{"formula": "HfO2, tetragonal, S.G. P42/nmc, cation sites 3.12% Sc and 3.12% Ta", "case": "zero stress, one Hf30ScTaO64 special quasirandom structure (SQS)", "xc": "DFT-HSE06", "remark": "not checked against measurements; the tetragonal cell is distorted, and is tetragonal only on average", "shortest lattice parameter of the pseudocubic cell [Å]": 5.066, "second-longest pseudocubic lattice parameter [Å]": 5.096, "largest of the three pseudocubic cell lengths [Å]": 5.230}
{"formula": "short-circuited Pt/PbTiO3/Pt heterostructure (tetragonal P4mm film, all layers (001)-oriented)", "case": "17 cation-containing layers, PbO facing the electrodes, film at -2% equibiaxial strain, face-centred cubic Pt strained into registry with it, atomically abrupt, monodomain", "xc": "r2SCAN+rVV10", "remark": "not checked against measurements", "OOP polarization at E = 0 for the atomic configuration at the center of the film [μC/cm2]": 106.4, "electric displacement field at the center of the film [μC/cm2]": 105.4, "out-of-plane lattice strain in the center of the film relative to bulk under the same in-plane strain [%]": -0.6, "mean cation–anion relative polar displacement along the plane normal in the bulk [Å]": 0.54}
{"formula": "Cu2O(100) slab with 5.6 bridge-bonded OH per nm² (native Cu oxide model)", "case": "reaction Ti(NMe2)4 → Ti(NMe2)3* + NMe2* (with further changes of bonds; Ti(NMe2)4 = tetrakis(dimethylamido)titanium), simulation cell cross-section 1.43 nm²", "xc": "HSE06-D3(BJ)//r2SCAN+rVV10", "remark": "not checked against measurements; other bonds change too", "adsorbed-product state energy with respect to the isolated reactants [eV]": -2.07}
{"formula": "surface reaction CH2CH(ads) + O(ads) → C2H2(ads) + OH(ads) on Ru(0001)", "xc": "rev-vdW-DF2", "C-H bond length in the transition state (breaking bond) [Å]": 1.50, "TS H···O distance (bond formation) [Å]": 1.29, "TS imaginary mode frequency with a frozen slab (absolute value) [cm-1]": 1539, "net charge on the adsorbate at the saddle point (Bader partitioning) [e]": -1.13, "E_ZPE(TS) − E_ZPE(IS) [eV]": -0.12}
{"formula": "gas-phase reaction SiClI3 → SiClI2 + I", "xc": "rev-vdW-DF2//PBE0-D3(BJ)", "enthalpy of reaction at 298 K [kJ/mol]": 259.5}
{"formula": "anatase (titanium(IV) oxide)", "case": "copper substitutional on titanium", "xc": "r2SCAN with HSE06 band edges", "remark": "less sure for a partly filled d or f shell; the host's gap is unsure; this method missed its lab check", "(3+/2+) charge transition level above the VBM [eV]": 0.56, "(3+/2+) charge transition level below the CBM [eV]": 3.08, "(-/2-) charge transition level above the VBM [eV]": 1.98, "(-/2-) charge transition level below the CBM [eV]": 1.65}
{"formula": "SiCl4 on bare Ge(111)-(2×2) featuring adatoms and rest atoms", "case": "coverage 0.60 per nm², reacted: split into SiCl3 (on Ge) and Cl (on Ge), 1 Si-Cl bond opened", "xc": "HSE06-D3//r2SCAN+rVV10", "remark": "the same calculation in r2SCAN+rVV10 missed its lab check; other products may be lower", "reactive adsorption energy E_ads vs. gas-phase adsorbate (more negative = stronger binding) [eV]": -1.87}
{"formula": "GaP", "sg": "F-43m", "case": "intrinsic stacking fault on (111), under 3% tensile strain along the plane's normal, counting the work against that constant stress", "xc": "PBEsol on r2SCAN geometries", "remark": "not checked against measurements", "fault energy per unit area [mJ/m²]": 25.9}
{"formula": "InGaZnO4 (amorphous, 6.9 surface OH per nm²)", "case": "surface Zn atom (bonded to 3 O, and to S of the adsorbate; 3.3 Å below the adsorbate-free surface's top heavy atom) beside reacted H2S (split into SH (on Zn) and H (on O)), surface concentration Γ = 0.86 nm⁻²", "xc": "HSE06 ΔSCF on r2SCAN+rVV10 geometries", "remark": "its lab check passed, but had no case like this; one small patch, and a learned potential made the glass; the surface is metastable, as it has a lower form; its calibration, in a metal, may not carry over; other products may be lower", "Zn 2p3/2 core ionization energy (relative to the vacuum level of the surface with no adsorbate, calibrated using one experimental peak) [eV]": 1026.02}
{"formula": "monoclinic zirconium(IV) oxide", "case": "interstitial nickel", "xc": "DD-RSH-CAM", "remark": "a lower state may be missing; less sure for a partly filled d or f shell; the carriers may be the host's own; a charge may not be stable; this method missed its lab check", "(4+/2+) charge transition level above the VBM [eV]": 0.98, "(4+/2+) charge transition level below the CBM [eV]": 5.30}
{"formula": "In-Ga-Zn oxide (amorphous, 5:1:6 metal atomic ratio)", "case": "Ga atom (bonded to 4 O; 3.32 Å from the defect) at interstitial H (charge +1; as a hydroxyl; nearest metals Zn at 2.6 Å, Zn at 2.6 Å, In at 2.6 Å, Zn at 2.8 Å and Zn at 2.8 Å)", "xc": "DFT-r2SCAN", "remark": "such values missed their lab check; a learned potential made the glass; includes a lasting rearrangement of the glass", "gallium-71 quadrupolar coupling C_Q [MHz]": 17.8, "EFG asymmetry parameter η": 0.47}
{"formula": "polar o-Hf0.5Zr0.5O2 with 12.5% of the cations replaced by Er and 3.12% of the O sites left vacant as compensation", "case": "zero stress, one Hf14Zr14Er4O62 special quasirandom structure (SQS)", "xc": "DFT-PBEsol", "remark": "not checked against measurements", "bulk modulus K (VRH) [GPa]": 203, "Hill-averaged shear modulus [GPa]": 86}
{"formula": "bare copper(111)", "case": "reaction Ru(tmm)(CO)3 → Ru(CO)3* + tmm* (Ru(tmm)(CO)3 = tricarbonyl(trimethylenemethane)ruthenium) at a full inhibitor layer of benzotriazole (bound by benzotriazole → C6H4N3* + ½ H2; 4.7 per nm²), simulation cell cross-section 1.48 nm²", "xc": "rev-vdW-DF2//r2SCAN+rVV10", "remark": "not checked against measurements; a surface atom is drawn up, over an unknown barrier; from a constrained structure, not a true saddle; its electronic state is in doubt", "apparent activation energy relative to the separated reactants [eV]": 3.38, "ΔE‡ (from the adsorbed state) [eV]": 3.74, "shift of the transition-state energy by the inhibitor, inhibited less uninhibited surface, each at its best site [eV]": 3.38}
{"formula": "monoclinic P21/c HfO2 with 12.5% cation-site La doping and 3.12% of O sites vacant for charge compensation", "case": "epitaxial constraint: polar phase (001), biaxial strain 0%, orientation of lowest energy for this phase, 1 SQS, Hf28La4O62", "xc": "HSE06 on r2SCAN+rVV10 geometries", "remark": "not checked against measurements", "calculated VBM–CBM gap (counting any defect levels) [eV]": 5.31}
{"formula": "vanadium disilicide (VSi2)", "sg": "P6222, No. 180", "case": "off-center substitutional B at the V site", "xc": "DFT-r2SCAN", "remark": "not checked against measurements", "relative formation energy of B (most stable site = 0) under extreme V-rich conditions, at which a native defect forms at no energy cost [eV]": 4.79, "relative formation energy of B (most stable site = 0) under extreme Si-rich conditions, at which a native defect forms at no energy cost [eV]": 0.50, "formation energy relative to the most stable B site, at the midpoint of the chemical potential range [eV]": 2.26}
{"formula": "neutral He atom interacting with a neutral Cs atom in vacuum", "case": "pair potential normalized to the Coulomb repulsion of the bare nuclei, lowest electronic state obtained", "xc": "scalar-relativistic r2SCAN", "remark": "not checked against measurements", "Coulomb screening factor for atoms 0.35 Å apart": 0.148, "Coulomb screening factor for atoms 0.4 Å apart": 0.123, "Coulomb screening factor for atoms 0.45 Å apart": 0.104, "Coulomb screening factor for atoms 0.5 Å apart": 0.0889, "Coulomb screening factor for atoms 0.6 Å apart": 0.0656, "Coulomb screening factor for atoms 0.7 Å apart": 0.0483}
{"formula": "aqueous cleavage of the Sn-O bond of Sn(OH)3-OIn(OH)2(H2O) (a cluster model of an oxide of In, Ga, Zn or Sn, such as IGZO or ITO) by H2O2 (keeping its O-O bond)", "case": "with 3 extra explicit water molecules and 1 M etchant, route where the new group first attaches to the metal", "xc": "ωB97M-V/SMD//B3LYP-D4", "remark": "this method missed its lab check; the change with temperature is unreliable; the metal has fewer neighbors than in many solids, so may react far more easily than its film; the metal may hold too few waters; ωB97M-V's barriers on metals are below measured ones; forms with a further bridge, which can be much lower, were left out", "Gibbs energy of activation at 80 °C taken as the largest increase from the reactants or any preceding minimum [kJ/mol]": 43.3, "log10(k_Eyring/s⁻¹) per bond at 80 °C with 1 mol/L etchant": 6.5}
{"formula": "electron-induced dipolar dissociation (DD) of an isolated TaCl molecule into Ta⁺ and Cl⁻", "xc": "CCSD(T)//ωB97X-D3(BJ)", "remark": "not checked against measurements; includes a large, rough spin-orbit shift; a ground state's spin is unsure; an atom's spin-orbit lowering may be too small", "0 K thermochemical limit for the reaction [eV]": 8.40}
{"formula": "TiN(100) (bare) versus OH-terminated a-SiO2 at 4.1 per nm²", "case": "initial uptake of (1-ethyl-1,4-cyclohexadiene)(ethylbenzene)ruthenium after the inhibitor aniline (100 Pa; a full layer wherever it stays), precursor pressure of 10 Pa", "xc": "transition-state theory on rev-vdW-DF2//r2SCAN+rVV10 (no better than guessing on published processes)", "remark": "this method missed its lab check on sticking probabilities; first steps on ideal surfaces, not a film's selectivity; one patch of a glass that a learned potential made; the limits are for a further step that takes 1 s or no time; the reference surface relaxed to a lower form; the slab has a lower form; this approach missed its lab check on selectivity; uptake on SiO2 is rough; uptake on TiN(100) is rough", "lower bound on log₁₀(r_TiN(100)/r_SiO2) at 150 °C": -73.9, "lower bound on log₁₀(r_TiN(100)/r_SiO2) at 250 °C": -59.7, "lower bound on log₁₀(r_TiN(100)/r_SiO2) at 350 °C": -50.0, "upper-bound log10 uptake-rate ratio TiN(100)/SiO2 at 150 °C": -67.7, "upper-bound log10 uptake-rate ratio TiN(100)/SiO2 at 250 °C": -51.9, "upper-bound log10 uptake-rate ratio TiN(100)/SiO2 at 350 °C": -42.8}
{"formula": "gas-phase reaction BiH2(hmds) → BiH2 + hmds", "case": "hmds: bis(trimethylsilyl)amido", "xc": "ωB97M-V//PBE0-D3(BJ)", "remark": "not checked against measurements", "BDE at 298 K [kJ/mol]": 238.1, "G(products) − G(reactants) at 298 K and 1 bar [kJ/mol]": 180, "G(products) − G(reactants) at 500 K and 1 bar [kJ/mol]": 141, "G(products) − G(reactants) at 700 K and 1 bar [kJ/mol]": 103}
{"formula": "clean NiAl(110)", "case": "Cl atom (bonded to Si) of intact adsorbed SiH3Cl, surface concentration Γ = 1.08 nm⁻²", "xc": "r2SCAN ΔSCF on r2SCAN+rVV10 geometries", "remark": "its lab check passed, but had no case like this; partly dissociated, with a bond stretched by over 18%; at best metastable, as a reacted form is lower", "Cl 2p3/2 binding energy (referenced to the Fermi level, calibrated to one measured line) [eV]": 199.03}
{"formula": "non-crystalline Si3N4 with areal densities of 4.3 F and 4.3 NH per square nanometre", "case": "HfCl4 adsorbed, simulation cell cross-section 1.16 nm²", "xc": "rev-vdW-DF2//r2SCAN+rVV10", "remark": "not checked against measurements; one patch of a glass that a learned potential made; the slab has a lower form", "molecular adsorption energy, E(surface + molecule) − E(surface) − E(molecule) [eV]": -0.80}
{"formula": "clean Si(001)-2x1, one Sb in the nearest non-bonded like site of the top layer", "case": "reaction PH3(g) → PH2* + H* (dissociative adsorption) at the two atoms of one dimer (bare Si and bare Si), periodic surface cell, 2.36 nm²", "xc": "RPBE//r2SCAN+rVV10", "remark": "r2SCAN+rVV10 missed its lab check on barriers; the adsorbed state is at another site", "transition-state energy relative to the adsorbed state [eV]": 0.69}
{"formula": "Si0.5Ge0.5(100), with OH on each dimer's Si and H on its Ge, on alternate sides of the row", "case": "O atom (in O2; bonded to O, and to Si of the surface; one of 2 alike) of reacted O2 (inserted into a surface Si-Si bond), coverage 0.82 per nm²", "xc": "r2SCAN+rVV10", "remark": "one random arrangement of the alloy; other products may be lower", "oxygen–oxygen bond length [Å]": 1.49, "O–Si bond length to the surface [Å]": 1.68, "vertical position with respect to the top non-H surface atom prior to adsorption [Å]": -0.6}
{"formula": "diamond cubic elemental silicon", "sg": "Fd-3m, No. 227", "case": "oxygen–carbon complex (O_i–C_i), charge 0, atom: O with 3 Si at 1.75 to 1.86 Å, part of the defect", "xc": "HSE06 ΔSCF on r2SCAN geometries", "remark": "such values missed their lab check; one k-point can split like atoms by about 0.3 eV", "O 1s core-level binding energy shift relative to interstitial O in charge state 0 [eV]": 1.51}
{"formula": "TiN(001)/a-Al2O3/TiN(001) (+5.2 O/nm²)", "case": "added O atom (bonded to 5 Ti at 2.06 to 2.25 Å; in the electrode's outer plane) at O on N's site (in the electrode's outer plane) in a stack", "xc": "r2SCAN ΔSCF", "remark": "atoms' shifts narrowly missed their lab check; one small model of the interface; the stack has a lower, rebuilt form; the oxide's binding energies are probably too high", "O 1s binding energy relative to the Fermi level, calibrated to one measured line [eV]": 530.60}
{"formula": "gas-phase reaction CCl → C + Cl", "xc": "a collision-limit estimate on ωB97M-V//PBE0-D3(BJ)", "remark": "not checked against measurements", "log10 of an upper bound on the high-pressure rate constant in s⁻¹ at 200 °C": -29.8, "log10 of an upper bound on the high-pressure rate constant in s⁻¹ at 300 °C": -21.9, "log10 of an upper bound on the high-pressure rate constant in s⁻¹ at 400 °C": -16.4}
{"formula": "non-crystalline Ta2O5", "case": "one Ar atom, site of lowest insertion energy in one supercell, nearest atom of the unperturbed glass 2.59 Å from its center, tightest contact Ar–O 2.76 Å", "xc": "r2SCAN+rVV10", "remark": "not checked against measurements; a learned potential made the glass", "energy of solution from the gas phase (negative if energetically favourable) [eV]": 0.17, "zero-point correction to the dissolution energy [eV]": 0.03}
{"formula": "single Cu adatom on W(110) with Pt in a quarter of its top layer", "xc": "RPBE", "remark": "not checked against measurements; the added element's arrangement is assumed", "lowest hopping diffusion barrier [eV]": 0.350, "barrier for replacement of a surface-layer atom by the adatom (exchange process) [eV]": 0.437}
{"formula": "amorphous Ga2O3 (a-Ga2O3)", "case": "O atom (bonded to 3 Ga; 3.17 Å from the defect) at an O vacancy (charge 0; the missing O was bonded to 4 Ga; nearest metals Ga at 1.5 Å, Ga at 1.8 Å, Ga at 2.3 Å, Ga at 2.3 Å and Ga at 3.4 Å)", "xc": "LAK on r2SCAN geometries", "remark": "such values missed their lab check; a learned potential made the glass", "¹⁷O NMR quadrupolar coupling parameter C_Q [MHz]": 4.00}
{"formula": "4H-SiC", "sg": "P63mc", "case": "C on Si's site next to F on C's site, 4H polytype, charge +3, on the Si site with 4 C at 1.88 to 1.89 Å and the C site with 4 Si at 1.88 to 1.90 Å, atom: F with 3 Si at 1.93 to 2.30 Å, part of the defect", "xc": "r2SCAN ΔSCF", "remark": "such values missed their lab check, which had only other elements", "F 1s core-level binding energy shift relative to substitutional F on the C site in charge state +1 [eV]": 0.88, "initial-state contribution to the F 1s core-level shift relative to substitutional F on the C site in charge state +1 [eV]": 1.19, "final-state contribution to the F 1s core-level shift relative to F on the C site in charge state +1 [eV]": -0.31}
{"formula": "gaseous InMe(SiMe3)⁻", "case": "singlet, anion of: methyl(trimethylsilyl)indium", "xc": "ωB97X-D3(BJ)", "r(In-C) (center to ligand) [Å]": 2.285, "distance between In and Si [Å]": 2.694, "angle between the In–C and In–Si bonds [°]": 88}